| formula | symmetry | method | εs |
|---|---|---|---|
| BaSrMgAs2 | Cmc21 | r²SCAN+D3(BJ)-ATM | 14.9 |